First-principles data

With TPSSh, we obtain for Sr2GaTaO6 (C2/m) a calculated min. direct gap of 5.121 eV. Calculations on CaMg2PdPt (Cmcm) with r2SCAN yield a lowest zone-center optical phonon frequency (negative if imaginary) of 55.99 1/cm. With HISS, we obtain for In2Al3P3As2 (R3m) a calculated min. direct gap of 2.226 eV. Calculations on GaAlB3N5 (R3m) (at 10 gigapascals) with HSE06+BSE yield a lowest direct exciton binding energy of 0.510 eV, an energy of the first bright exciton of 4.163 eV and an index of refraction at 589 nm (excitons included) of 2.175. With v2-sregTM, we obtain for Rh8CoNi (P2/m) a density of states within about 0.4 eV of the Fermi energy of 1.301 states/eV per atom, a spin polarization near the Fermi level of -6.36 % and a largest on-site spin moment of 1.882 μ_B. Calculations on Cd6Te5Se (Cm) (+2.25% biaxial strain in the (010) plane, other dimensions held) with HSE06 (remark: without LO-TO splitting) yield an ω_max(Γ) of 158 1/cm. Calculations on Mo2IrSi3 (P4/mmm) (+1% (110) biaxial strain) with r2SCAN (remark: without LO-TO splitting) yield an ω_max(Γ) of 363 1/cm. Calculations on Ca2PI (R3m) with r2SCAN yield a harmonic mean of the directional hole effective masses of 1.075 mₑ. With r2SCAN, we obtain for LaRhH6 (R-3m) a harmonic mean of the directional hole effective masses of 0.423 mₑ, a VRH shear modulus G of 45.04 GPa, an isotropic Young's modulus in the Voigt–Reuss–Hill (VRH) scheme of 111.4 GPa, an elastic stiffness c11 of 147.5 GPa and an elastic stiffness c12 of 39.84 GPa. Calculations on SnGeIn2S5 (R3m) with r2SCAN+rVV10 yield a mean atomic volume of 23.0 A^3/atom. Calculations on Zr4GaN2S (P-6m2) with revTPSS yield a density of states within about 0.2 eV of the Fermi energy of 0.388 states/eV per atom. With PET-MAD-S 1.6 (machine-learned potential), we obtain for SrInF6 (Fm-3m) a mean atomic volume of 22.2 A^3/atom. Calculations on Ti3Mo (P4/nmm) with MACE-MPA-0 (machine-learned potential) yield a mean atomic volume of 16.8 A^3/atom. With optB86b-vdW, we obtain for Pd4Mo (R-3m) (lattice parameters set to Ta4Mo values) a density of states within about 0.2 eV of the Fermi energy of 0.938 states/eV per atom. Calculations on D022 NbAl3 (I4/mmm) (-1.5% uniaxial strain along [100]) with HSE06 yield a lowest zone-center optical phonon frequency (negative if imaginary) of 179.2 1/cm. With r2SCAN, we obtain for Al2Se2Te (I4_1md) (at 8 gigapascals) a ΔV/V0 of -18.07 %. With BEEF-vdW, we obtain for P2Te (P2_1/m) a density of states within about 0.2 eV of the Fermi energy of 0.066 states/eV per atom. With PBEsol, we obtain for Fr2CaCl4 (I4/mmm) an elastic stiffness c33 of 37.16 GPa, an elastic stiffness c44 of 4.60 GPa, an isotropic Poisson ratio (VRH) of 0.309, a polycrystalline longitudinal elastic wave velocity vl of 2.713 km/s, a polycrystalline shear wave velocity of 1.427 km/s and a Debye characteristic temperature from elastic data of 144.7 K. With r2SCAN, we obtain for AgScO2 (P63/mmc) a mean atomic volume of 13.9 A^3/atom. With optPBE-vdW, we obtain for Ti5In3 (Cmmm) a mean atomic volume of 18.9 A^3/atom. Calculations on NbW2CN2 (Amm2) with BLYP (remark: doubtful: it includes the strain energy of another functional's geometry) yield a ΔHf of -0.48 eV atom⁻¹. With r2SCAN, we obtain for ScF3 (P-3m1) a highest zone-center phonon frequency of the computed cell of 577.8 1/cm. Calculations on MgS (Pmmn) with HSE06 yield a calculated electronic band gap of 4.45 eV. With HSE06, we obtain for ordered Mg0.75Zn0.25O (P4/mmm) a calculated electronic band gap of 4.50 eV.